Calculated properties

r²SCAN run on tetragonal ScTiPd6 (space group P4/mmm), neutral palladium antisite on the titanium site, 32-atom supercell finished: average outward displacement of the defect's nearest neighbors = 0.030 angstrom, greatest distance moved by any host atom = 0.037 angstrom
PBEsol run on triclinic Mn5FePt2Ni8 (space group P-1) finished: magnetization M = 1.4 μB/atom
PET-MAD-S 1.6 (machine-learned potential) run on cubic LiTcF6 (space group Fm-3m), neutral fluorine vacancy, 32-atom simulation cell, with respect to the elemental phases finished: E_f = 3.8 eV
HSE06 run on orthorhombic NiBiTe (space group Pmn21), cobalt-for-nickel substitution, on 1 of 8 sublattice sites finished: D(E) averaged from about 0.4 eV below to about 0.4 eV above E_F = 0.414 states/eV per atom
r²SCAN+D3(BJ)-ATM run on Ba5SrSO5 (space group Cm) finished: electron effective mass m* = 0.54 m0
r²SCAN run on hexagonal Rh3In (space group P63/mmc) finished: lattice parameter a = 5.575 angstrom, c-axis lattice parameter = 4.509 angstrom, mass per unit volume = 11.59 g/cm3, average nearest-neighbor distance = 2.739 angstrom, mean nearest-neighbour (NN) distance of rhodium for a coordination number of 12 = 2.775 angstrom
SevenNet-0+D3(BJ) (machine-learned potential) run on rhombohedral CuBiSeTe (space group R-3m) finished: ΔH_f = -0.2 eV per atom
r²SCAN run on tetragonal Ca2Pt4CuGe3 (space group P-4m2) finished: D(E) averaged from about 0.4 eV below to about 0.4 eV above E_F = 0.465 states/eV per atom
HSE06 run on orthorhombic K2InCl3 (space group Immm) finished: calculated band-gap energy = 3.9 eV
HSE06 run on gupeiite (Fe3Si) finished: D(E) averaged from about 0.4 eV below to about 0.4 eV above E_F = 0.586 states/eV per atom, spin polarisation in the vicinity of the Fermi level = -61.05 %, maximum atom-resolved spin moment = 2.889 μB [observed: ordered moment = 2.2 μB (DO3, for Fe, Fe [B] site, 8 Fe neighbours)]
r²SCAN run on Pd2Au4InSn7 (space group P1) (remark: doubtful: it includes the strain energy of another functional's geometry) finished: ΔH_f = -0.2 eV per atom
r²SCAN run on YTi2Ga2 (space group I4/mmm), (100) surface, 4.0 Å film finished: average nearest-neighbor distance = 2.641 angstrom, distance between the top and bottom atomic planes of the slab = 2.189 angstrom, smallest interatomic separation = 2.545 angstrom
PBEsol run on tetragonal RhPtCu4 (space group P4/mmm) finished: bulk elastic modulus = 201 GPa
BEEF-vdW run on Ti6Bi2N, slab model of the (0001) surface, ≈14-Å-thick layer with the outermost Bi substituted by As, indices in the ordered crystal's lattice basis finished: magnetization M = 0.3 μB/atom
AM05 run on tetragonal AgCuAsO4 (space group I-4), lead-for-silver substitution, on 1 of 4 sublattice sites (remark: doubtful: it includes the strain energy of another functional's geometry) finished: substitution energy = -2.0 eV
PBEsol run on YLF (LiYF4), (0 0 1) face, 8.0 Å thick finished: calculated band-gap energy = 7.0 eV [observed: bulk LiYF4 (scheelite, I41/a): band gap = 10.0 eV]